Calculated properties

compound & symmetry & method & calculated smallest valence-to-conduction band gap at the same k-point [eV] \\
\hline
SrCaNCl & P-3m1 & PBE0 & 3.900 \\